Computed values

Task: estimate the rev-vdW-DF2 result for RuH2/RuAl(110) with mixed Al/Ru termination (remark: some starts fell apart, so it may be short-lived).
Answer: shortest Ru_ads–Ru_surf distance 2.41 angstrom, d(Ru_ads–Al_surf), shortest 2.57 angstrom, d(H_ads–Ru_surf), shortest 1.78 angstrom and Ru-H bond length of the adsorbed species 1.85 angstrom

Task: estimate the rev-vdW-DF2 result for RuCp2 adsorbed on Ru(10-15) precovered with 8.9 O per nm² (A = 1.69 nm²) (remark: the layer rearranges into a higher form than its reference, and a lower one may exist; an adsorbate's ring lies on the surface, and has nearly left its metal; the layer has a lower arrangement that the search missed; the search may have missed a lower arrangement of the layer).
Answer: shortest Ru_ads–Ru_surf distance 2.47 angstrom, d(C_ads–Ru_surf), shortest 2.19 angstrom, longest intra-adsorbate C-C bond length 1.51 angstrom and longest Ru-C bond length in the adsorbate 2.49 angstrom